Calculated properties

Pd2GeSi (space group P4/mmm); AM05; electronic DOS in a window of about ±0.2 eV centered on the Fermi energy 0.429 states/eV per atom; average electron speed at the Fermi level 6.994 10⁵ m/s
Ag2InSn (space group P3m1), (0001)-plane biaxial strain: +2%, cell clamped out of plane; DFT-PBEsol (remark: doubtful); electronic DOS in a window of about ±0.2 eV centered on the Fermi energy 0.338 states/eV per atom
1T-platinum diselenide (space group P-3m1); PBE+D3(BJ); electronic DOS in a window of about ±0.2 eV centered on the Fermi energy 0.246 states/eV per atom; polycrystalline shear modulus in the Voigt-Reuss-Hill approximation 44.38 GPa; Young's modulus E in the Hill approximation 110.5 GPa; C11 192.5 GPa; C12 62.18 GPa; C13 44.26 GPa
ordered TiSi0.5Ge0.5 (space group Pmmm), -0.5% (001) biaxial strain; DFT-PBEsol; electronic DOS in a window of about ±0.2 eV centered on the Fermi energy 0.622 states/eV per atom